According to DD-PBE0 on HSE06 geometries, Mg on In's site next to Zn on In's site in bixbyite In2O3 in Ia-3 (charge -1, spin 1/2, on the In site with 6 O at a mean 2.18 Å and the In site with 6 O at a mean 2.19 Å, about C1 symmetry, nucleus: In with 6 O at 2.13 to 2.25 Å, 4.8 Å from the atom with the most spin) (remark: this charge is never the stable one; the sign means little, as η is near 1) has an indium-115 quadrupole coupling constant eQV_zz/h of 103 MHz.
At the r2SCAN on HSE06 geometries level, the N$_\text{O}$–N$_\text{O}$ pair in IGZO in No. 10 (Ga and Zn ordered in rows, charge -1, spin 1/2, on the O site with 2 Ga and 2 Zn at a mean 2.03 Å and the O site with 2 Ga and 2 Zn at a mean 2.03 Å, about C1 symmetry, nucleus: In with 6 O at 2.15 to 2.22 Å, 3.23 Å from the atom with the most spin) shows an indium-115 quadrupole coupling constant eQV_zz/h of 145 MHz and a net spin within the atom's Voronoi cell of -0.002 electrons.